formula; space group; theory; magnetization M [μ_B/atom]
Fe7PdPt4; P-1; GGA-PBEsol; 1.75